orthorhombic TiVSi4 (No. 38) ((010) in-plane biaxial strain of -2.4%) was studied in GGA-PBEsol, where its E_strain equals 12.87 meV atom⁻¹ and its mean in-plane stress σ_∥ (positive = tensile) equals -6.446 GPa.